First-principles data

clean GaAs(110), reaction Hf(NMe2)4 → Hf(NMe2)3* + NMe2* (dissociative adsorption), 1.35 nm² surface cell | r²SCAN+rVV10 | formed Hf-As bond length in the final state (FS): 2.76 Å | formed N-Ga bond length in the final state (FS): 1.87 Å